DFT results

We ran LDA on cubic RbCs3I4 (Pm-3m) and found that its mixing energy relative to RbI and CsI in the Fm-3m structure is 7.442 meV per atom. We ran PBEsol0 on tetragonal RbCsI2 (P4/mmm) (remark: doubtful: it includes the strain energy of another functional's geometry) and found that its mixing energy relative to RbI and CsI in the Fm-3m structure is 9.216 meV per atom.